Simulation summary

At the HSE level, the (101) facet of Pt3Mg5 [I4/mcm] (4.7 Å thick layer) shows a calculated band gap of 0.00 eV.
At the r²SCAN level, the (11-20) facet of VTa2O6 [P-31m] (7.7 Å thick layer) shows a calculated band gap of 0.00 eV.
According to HISS, a (100) thin film of ScNaK2F6 (roughly 12 Å in thickness, outermost F sites occupied by H) has a calculated band gap of 4.66 eV.
According to BEEF-vdW, the (100) facet of MnKCl3 [P4/mbm] (10.3 Å thick layer) (remark: not the ground state) has a calculated band gap of 1.37 eV.